First-principles data

1. Si, $\mathrm{Sb_{Si}}$–$\mathrm{Zn_{Si}}$ pair, charge 0, spin 1/2, about Cs symmetry, nucleus: Si with 4 Si at 2.36 to 2.37 Å, 3.81 Å from the atom with the most spin, mean of 2 alike: r2SCAN on HSE06 geometries (remark: probably depends on the cell's size; the isotropic part lacks core polarization) isotropic hyperfine interaction with the ²⁹Si nucleus -12.5 MHz, anisotropic part b of the silicon-29 hyperfine interaction (where A∥ = a + 2b) -3.96 MHz
2. 4H-SiC, $\mathrm{V_{C}}$–$\mathrm{V_{Si}}$ pair, 4H polytype, charge +1, spin 3/2, on the hexagonal site of C and the hexagonal site of Si, about C3v symmetry, nucleus: Si with 4 C at 1.84 to 1.90 Å, 1.84 Å from the atom with the most spin, mean of 6 alike: PBEsol on HSE06 geometries (remark: a state with opposed spins is lower; not HSE06's ground state; not a gapped ground state in this method; the isotropic part lacks core polarization) isotropic hyperfine interaction with the ²⁹Si nucleus 8.17 MHz, anisotropic part b of the silicon-29 hyperfine interaction (where A∥ = a + 2b) 0.05 MHz
3. α-quartz SiO2 in P3221, Ir on Si's site, charge +2, spin 1/2, about C2 symmetry, nucleus: Si with 4 O at 1.58 to 1.74 Å, 3.2 Å from the atom with the most spin, mean of 2 alike: DD-PBE0 on HSE06 geometries (remark: the isotropic part lacks core polarization) isotropic hyperfine interaction with the ²⁹Si nucleus -1.99 MHz, anisotropic part b of the silicon-29 hyperfine interaction (where A∥ = a + 2b) -0.87 MHz
4. β-Si$_{3}$N$_{4}$, $\mathrm{N_{i}}$, charge 0, spin 1/2, about Cs symmetry, nucleus: Si with 4 N at 1.72 to 1.74 Å, 4.25 Å from the atom with the most spin, mean of 2 alike: DD-PBE0 on HSE06 geometries (remark: the isotropic part lacks core polarization) isotropic hyperfine interaction with the ²⁹Si nucleus -5.98 MHz, anisotropic part b of the silicon-29 hyperfine interaction (where A∥ = a + 2b) -0.71 MHz